First-principles data

compound; symmetry; case; functional; remark; result
the gas-phase ligand exchange WBr5 + Al(CH3)2Cl → WBr4Cl + Al(CH3)2Br; -; -; collision-limit rate theory on ωB97M-V//ωB97X-D3(BJ); "not checked against measurements; no saddle was found, and the real rate may be far lower; strong spin-orbit coupling is left out"; "log₁₀ of the upper-bound fraction of reactive collisions at 100 °C (infinite-pressure limit) -0.3; log₁₀ of the upper-bound fraction of reactive collisions at 200 °C (infinite-pressure limit) -0.3; log₁₀ of the upper-bound fraction of reactive collisions at 300 °C (infinite-pressure limit) -0.3; log₁₀ of the upper-bound fraction of reactive collisions at 400 °C (infinite-pressure limit) -0.3"
outward diffusion of C at the Ru(10-11) surface; -; 1.5 C atoms/nm², from its most stable site up to 2.15 Å deep to that on the surface; rev-vdW-DF2; this method missed its lab check; "Ea (overall, without ZPE) 0.04 eV; shift in activation energy due to zero-point vibrations -0.02 eV; kinetic prefactor (300 °C) 7.5e+12 s⁻¹"
amorphous In-Ga-Zn-O (In:Ga:Zn = 10:1:1); -; "In atom (with a share of the trapped electrons; neighbours O at 2.15, 2.21, 2.27, 2.36 and 2.36 Å; nearest metal In at 2.74 Å; 2.72 Å from the defect) at interstitial H (charge -1; as a hydroxyl; nearest metals Ga at 2.4 Å, In at 2.6 Å, In at 2.7 Å, In at 2.7 Å and In at 3.2 Å)"; r2SCAN; "such values missed their lab check, which had only other elements; a learned potential made the glass; metals trap two of the electrons, and in HSE06 such forms are almost never as stable as charge +1; includes a lasting rearrangement of the glass"; "¹¹⁵In NQCC (C_Q) 181 MHz; EFG tensor asymmetry 0.46"
Ni3Si; Pm-3m; dissolved Mo, rich limits set by the pure elements or spontaneous vacancies, ignoring other compounds; r2SCAN; not checked against measurements; "equilibrium Ea for interstitial diffusion from the ground-state site, Ni-rich 6.32 eV; equilibrium Ea for interstitial diffusion from the ground-state site, Si-rich 5.49 eV"
Si(CF3)(OH)2-OSiH3 + H3PO4 Si-O bond-cleavage step in water, on a cluster model of a low-κ film or silane monolayer; -; 3 additional explicit H₂O, etchant at 1 mol L⁻¹, associative reaction path; ωB97M-V/SMD//B3LYP-D4; "this method missed its lab check; the change with temperature is unreliable"; "Δ‡G at 80 °C (greatest increase from the reactants or any preceding local minimum) 60.1 kJ mol⁻¹; per-bond log10 TST rate (rate in s⁻¹) for 1 M etchant at T = 80 °C 4.0; Δ‡G at 160 °C (greatest increase from the reactants or any preceding local minimum) 78.5 kJ mol⁻¹; per-bond log10 TST rate (rate in s⁻¹) for 1 M etchant at T = 160 °C 3.5"
gallium zinc oxide (amorphous, 5 Ga per 1 Zn); -; "O atom (neighbours Ga at 1.84 Å (which has 4 O), Ga at 1.85 Å (4 O), Ga at 1.92 Å (5 O); 2.44 Å from the defect) at interstitial H (charge 0; as unbonded H; nearest metals Zn at 2.4 Å, Ga at 2.6 Å, Ga at 2.7 Å, Ga at 2.7 Å and Ga at 2.8 Å)"; LAK on r2SCAN geometries; "a learned potential made the glass; this form is never the stable one in HSE06"; "integrated s spin density within the atom's PAW sphere 0.004 electrons; atomic p spin population (PAW sphere) 0.032 electrons"
neutral-water cleavage of the Si-Si bond in SiF3-SiF3, a cluster model for silicon, in the aqueous phase; -; in neat water with 3 additional explicit waters, associative route; r2SCAN-D4/SMD//B3LYP-D4; "this method missed its lab check; in ωB97M-V/SMD it lies below a neighboring minimum, so is no barrier from that side"; ΔG‡ of TS4 (H transfer) measured from the separated reactants at 25 °C -4.5 kJ mol⁻¹
SiMe3Cl adsorbed on fluorinated bixbyite In2O3(111), with 10.1 F per nm²; -; coverage 0.56 per nm², reacted: split into SiC3H9 (on F) and Cl (on In), 1 Si-Cl bond opened; r2SCAN+rVV10; "not checked against measurements; one of several forms of this termination; other products may be lower"; reactive adsorption energy E_ads vs. gas-phase adsorbate (more negative = stronger binding) -1.86 eV
single Ti adatom on β-Si3N4(10-10) with 4.5 NH2 and 4.5 NH per nm²; -; without surface reaction; HSE06+D3(BJ)//r2SCAN+rVV10; "the same calculation in r2SCAN+rVV10 missed its lab check; may include a change of the surface itself"; energy gain on adsorption of an isolated atom, E(slab) + E(free atom) − E(adatom/slab) 1.46 eV
surface reaction CH3OH* → CH2OH* + H* over Rh(211) in the presence of 1.7 adsorbed acac groups per nm²; -; 1.78 nm² cell, acac: acetylacetonate; optB88-vdW//rev-vdW-DF2; not checked against measurements; ΔrE for separately adsorbed species -0.03 eV
dissociation of adsorbed SiH3N(CH3)2 into adsorbed SiH2N(CH3)2 and H on the Si-terminated C54-TiSi2(111) surface precovered with 8.8 CH3/nm²; -; lateral cell area: 1.36 nm²; harmonic transition-state theory on rev-vdW-DF2; "this method missed its lab check on clean surfaces' barriers; the barrier may be far too high, as the path may not begin at the reactant's lowest pose; the surface itself rearranges; the layer rearranges into a higher form than its reference, and a lower one may exist; may include a further rebuilding of the surface; may be too fast, as any rise to the separated fragments isn't counted"; log10 γ (reaction probability per gas-phase collision with the surface, no blocking by the layer, 300 °C) -11.8
m-HfO2(010) with TiN(001) top and bottom electrodes; -; "N atom (bonded to 1 N at 1.40 Å and 4 Ti at 1.99 to 2.13 Å; 2.5 Å from the defect's centre; 0.3 Å into the electrode from the electrode's outer plane) at interstitial O (2.3 Å into the electrode from the electrode's outer plane) in a stack"; PBEsol ΔSCF on r2SCAN geometries; "atoms' shifts narrowly missed their lab check; one small model of the interface; the stack has a lower, rebuilt form; includes a wider rearrangement of the stack; atoms move off their sites"; "XPS binding-energy shift of N 1s from the same atom's defect-free value 0.95 eV; N 1s binding-energy shift excluding final-state screening, vs. the same atom with no defect 0.66 eV; contribution of final-state screening to the nitrogen 1s XPS shift compared with the same atom without the defect 0.29 eV"